Crystal & Case & Functional & Remark & Axial ⁹¹Zr hyperfine coupling b (A∥ = a + 2b) [MHz] \\
\hline
monoclinic zirconium dioxide & Hg at the Zr position, charge -1, spin 1/2, about C1 symmetry, nucleus: Zr with 7 O at 2.06 to 2.29 Å, 2.11 Å from the atom with the most spin & DD-PBE0 on HSE06 geometries & this charge is never the stable one; the isotropic part lacks core polarization & -1.40 \\